Computed values

AlGa2BN4 (P-42m) was studied in GGA-PBEsol, where its m_e* equals 0.29 m_0.
Within GGA-PBEsol, RhPTe (P213) is found to have a m_e* of 1.67 m_0.
Within mBEEF, Ga2Zn2O5 (R3m) is found to have a m_e* of 0.24 m_0.
Within AK13, Cu2Rb3I5 (Immm) is found to have a m_e* of 0.55 m_0.